Computed values

Q: What does revPBE+D3 give for Eu₂ZnGe₂OS₆ (P4̄2₁m) (remark: in its own antiferromagnetic order)?
A: The magnetic moment is 0.00 Bohr magnetons per atom.